First-principles data

| Formula | Space group | Case | expt. | Method | Remark | Result |
|---|---|---|---|---|---|---|
| rock-salt lanthanum nitride | - | - | formation enthalpy = -72 kcal/mol, or -1.56 eV/atom (298 K) | PBEsol | - | formation energy -1.37 eV per atom |
| manganese selenate (MnSeO4) | Cmcm | - | - | PBEsol | not the ground state | net magnetic moment 0.83 μB per atom |
| ZnSn7O8 | I4mm | - | - | LDA | - | formation energy -1.52 eV per atom |
| 3C-SiC | F-43m | - | smallest direct gap = 6.0 eV (cubic, 300 K) | PBE0 | - | calculated smallest direct gap 6.763 eV |
| VCuCl2F | C2/m | external pressure of 1.5 GPa | - | r²SCAN | - | volume 17.3 Å³ per atom |
| InAlSb2 | P3m1 | - | - | PBEsol | without LO-TO splitting | highest zone-center phonon frequency 305 cm⁻¹ |
| CdZn5SeTe5 | P3m1 | +1.6% (11-20) biaxial strain | - | PET-OMAD-S (machine-learned potential) | - | volume 28.6 Å³ per atom |
| LaLuAl2O6 | I-42m | - | - | PBE | - | calculated smallest direct gap 3.814 eV |
| hafnium disulfide (HfS2) | P63mc | - | - | GLLB-SC | - | hole mass (harmonic mean over directions) 0.893 m_e |
| Ag3Cu2NiSn2 | R3m | external pressure of 8 GPa | - | LDA | - | density of states within about 0.2 eV of the Fermi level 0.337 states/eV per atom |
| sc arsenic | - | - | As (R-3m): Young's modulus = 75.8 GPa | PBE+rVV10L | - | density of states within about 0.2 eV of the Fermi level 0.435 states/eV per atom; mean Fermi velocity 15.84 10⁵ m/s; shear modulus (Hill average) 39.08 GPa; Young's modulus (Hill average) 101.4 GPa; elastic constant C11 189.1 GPa; elastic constant C12 30.94 GPa |
| zinc-blende HfC | F-43m | - | HfC (Fm-3m): Poisson's ratio = 0.17 (298 K) | LDA | - | Poisson's ratio (Hill average) 0.432 |